According to GGA-PBEsol, BST50 [Fm-3m] (+3% uniaxial strain along [111]) has a lattice parameter a of 7.910 Å, a ρ of 5.598 g/cm³, an average nearest-neighbor distance of 2.134 Å, a minimum distance from Ba to its nearest neighbors of 2.762 Å, a largest Ba–ligand distance in the first coordination shell of 2.830 Å and a ⟨ε⊥⟩ of -0.659 %.